Simulation summary

crystal; symmetry; case; theory; mean N–Si distance over 3 neighbors of the defect N atom in a 64-site cell with one k-point [Å]; mean C–Si distance over 2 neighbors of the defect C atom in a 64-site cell with one k-point [Å]
diamond cubic Si; Fd-3m; defect pair of a substitutional carbon atom and an interstitial nitrogen atom, C1 geometry, q = 0; RPBE at r2SCAN's lattice; 1.780; 1.956